First-principles data

- wurtzite AlN, Si at the Al position adjacent to Ca at the Al position, charge +1, spin 1/2, about C1 symmetry, nucleus: Al with 4 N at 1.86 to 1.90 Å, 1.9 Å from the atom with the most spin, the higher in isotropic coupling's size of 2 such: HSE (remark: the isotropic part lacks core polarization) isotropic hyperfine parameter a for ²⁷Al -28.4 MHz, ²⁷Al anisotropic hyperfine constant b (A∥ = a + 2b) 0.86 MHz